Simulation summary

With DFT (PBE), we obtain for MgZn2Te3 (No. 25) a D_calc of 4.782 g/cm^3, a mean nearest-neighbour (NN) spacing of 2.702 Å, a unit-cell edge length a of 4.438 Å, a b of 13.35 Å, a unit-cell edge length c of 6.305 Å and an average distance from the Te site to its 4 nearest neighbors of 2.725 Å.
Calculations on Pb2GeSn (No. 156) with DFT (PBE) yield a D_calc of 6.844 g/cm^3, a mean nearest-neighbour (NN) spacing of 2.792 Å, a unit-cell edge length a of 4.673 Å, a unit-cell edge length c of 7.773 Å and an average distance from the Pb site to its 4 nearest neighbors of 2.926 Å.
Calculations on 2H-cuprous aluminate with DFT (PBEsol) yield a D_calc of 5.134 g/cm^3, a mean nearest-neighbour (NN) spacing of 1.867 Å, a unit-cell edge length a of 2.848 Å, a unit-cell edge length c of 11.28 Å and an average distance from the Al site to its 6 nearest neighbors of 1.908 Å. As measured, it has a = 2.863, c = 11.314 Å (delafossite, 2H). As measured, CuAlO2 (rhombohedral, R-3m) has a density of 5.104 g/cm³ (X-ray).
Calculations on Hf2Si3C3Sn2 (R3m) with DFT (LDA) yield a D_calc of 7.553 g/cm^3, a mean nearest-neighbour (NN) spacing of 2.162 Å, a unit-cell edge length a of 3.162 Å, a unit-cell edge length c of 54.45 Å and an avg. 1NN shell distance (Hf site) of 2.729 Å.